{"formula": "Y2Ga2Sn", "sg": "P4/mbm", "xc": "DFT-r2SCAN", "Im ε_inter at ħω = 0.5 eV": 74, "Im ε_inter at ħω = 0.75 eV": 47, "Im ε_inter at ħω = 1 eV": 36, "Im ε_inter at ħω = 1.25 eV": 44, "Im ε_inter at ħω = 1.5 eV": 27, "Im ε_inter at ħω = 2 eV": 25}
{"formula": "CN2S3Sc6", "sg": "C2/m, No. 12", "xc": "DFT-r2SCAN", "Im ε_inter at ħω = 0.5 eV": 0.93, "Im ε_inter at ħω = 0.75 eV": 0.25, "Im ε_inter at ħω = 1 eV": 0.46, "Im ε_inter at ħω = 1.25 eV": 1.0, "Im ε_inter at ħω = 1.5 eV": 1.0, "Im ε_inter at ħω = 2 eV": 2.4}
{"formula": "Y6RhP2Se3", "sg": "C2/m", "xc": "DFT-r2SCAN", "Im ε_inter at ħω = 0.5 eV": 50, "Im ε_inter at ħω = 0.75 eV": 24, "Im ε_inter at ħω = 1 eV": 11, "Im ε_inter at ħω = 1.25 eV": 6.5, "Im ε_inter at ħω = 1.5 eV": 3.7, "Im ε_inter at ħω = 2 eV": 5.8}
{"formula": "ZrPt5Au2", "sg": "Fmmm", "xc": "DFT-r2SCAN", "Im ε_inter at ħω = 0.5 eV": 78, "Im ε_inter at ħω = 0.75 eV": 50, "Im ε_inter at ħω = 1 eV": 45, "Im ε_inter at ħω = 1.25 eV": 44, "Im ε_inter at ħω = 1.5 eV": 42, "Im ε_inter at ħω = 2 eV": 35}
{"formula": "Ca4HgSn2", "sg": "R-3m, No. 166", "xc": "DFT-r2SCAN", "Im ε_inter at ħω = 3 eV": 9.8, "Im ε_inter at ħω = 5 eV": 5.0}
{"formula": "SrMg2Sn", "sg": "P4/nmm", "xc": "DFT-r2SCAN", "Im ε_inter at ħω = 0.5 eV": 11, "Im ε_inter at ħω = 0.75 eV": 10, "Im ε_inter at ħω = 1 eV": 9.4, "Im ε_inter at ħω = 1.25 eV": 19, "Im ε_inter at ħω = 1.5 eV": 15, "Im ε_inter at ħω = 2 eV": 30}
{"formula": "Sr3Zn2Ga3", "sg": "Cmcm", "xc": "DFT-r2SCAN", "Im ε_inter at ħω = 0.5 eV": 58, "Im ε_inter at ħω = 0.75 eV": 40, "Im ε_inter at ħω = 1 eV": 21, "Im ε_inter at ħω = 1.25 eV": 21, "Im ε_inter at ħω = 1.5 eV": 22, "Im ε_inter at ħω = 2 eV": 17}
{"formula": "AlMo", "sg": "P4/nmm, No. 129", "xc": "DFT-r2SCAN", "Im ε_inter at ħω = 3 eV": 30, "Im ε_inter at ħω = 5 eV": 15}
{"formula": "B4Ta3W3", "sg": "Amm2, No. 38", "xc": "DFT-r2SCAN", "Im ε_inter at ħω = 3 eV": 19, "Im ε_inter at ħω = 5 eV": 14}
{"formula": "HfIn5Ru", "sg": "P4/mmm, No. 123", "xc": "DFT-r2SCAN", "Im ε_inter at ħω = 0.5 eV": 46, "Im ε_inter at ħω = 0.75 eV": 26, "Im ε_inter at ħω = 1 eV": 20, "Im ε_inter at ħω = 1.25 eV": 21, "Im ε_inter at ħω = 1.5 eV": 20, "Im ε_inter at ħω = 2 eV": 16}
{"formula": "YRh3Ge2", "sg": "Imma", "xc": "DFT-r2SCAN", "Im ε_inter at ħω = 3 eV": 11, "Im ε_inter at ħω = 5 eV": 7.7}
{"formula": "As2Pd5Sr", "sg": "Immm, No. 71", "xc": "DFT-r2SCAN", "Im ε_inter at ħω = 3 eV": 9.3, "Im ε_inter at ħω = 5 eV": 5.1}
{"formula": "AgZn", "sg": "Cm, No. 8", "xc": "DFT-r2SCAN", "Im ε_inter at ħω = 3 eV": 8.7, "Im ε_inter at ħω = 5 eV": 3.1}
{"formula": "In5Mg2Zr", "sg": "I4/mmm, No. 139", "xc": "DFT-r2SCAN", "Im ε_inter at ħω = 0.5 eV": 94, "Im ε_inter at ħω = 0.75 eV": 77, "Im ε_inter at ħω = 1 eV": 40, "Im ε_inter at ħω = 1.25 eV": 32, "Im ε_inter at ħω = 1.5 eV": 26, "Im ε_inter at ħω = 2 eV": 27}
{"formula": "SrCoRuP2", "sg": "I-4m2", "xc": "DFT-r2SCAN", "Im ε_inter at ħω = 3 eV": 8.6, "Im ε_inter at ħω = 5 eV": 5.6}
{"formula": "In5IrTh", "sg": "P4/mmm, No. 123", "xc": "DFT-r2SCAN", "Im ε_inter at ħω = 0.5 eV": 43, "Im ε_inter at ħω = 0.75 eV": 28, "Im ε_inter at ħω = 1 eV": 22, "Im ε_inter at ħω = 1.25 eV": 18, "Im ε_inter at ħω = 1.5 eV": 18, "Im ε_inter at ħω = 2 eV": 24}